DFT results

| formula | system | theory | remark | result |
|---|---|---|---|---|
| a single O adatom on W(110) | - | PBEsol | not checked against measurements | adsorption energy from the free atom (negative if bound) -7.731 eV |
| hexagonal gallium mononitride | point defect Mo_Ga | G0W0 from r2SCAN + r2SCAN relaxation energies | less sure for a partly filled d or f shell; an unsure finite-size correction; the host's gap may be too narrow; not converged with the cell's size; not checked against measurements | transition level above valence band (+3/+2) 1.03 eV |